orthorhombic TiTa2NbC4 (space group Pmm2); MACE-MPA-0 (machine-learned potential); bulk modulus: 333 GPa
tetragonal Sr3ZnIn2 (space group P4/mmm); PET-OMat-S (machine-learned potential); bulk modulus: 27 GPa
cubic Rb2PdH6 (space group Fm-3m); DFT-PBEsol; bulk modulus: 15 GPa
BaMgYWO6 (space group Cm); DFT-HSE06; bulk modulus: 144 GPa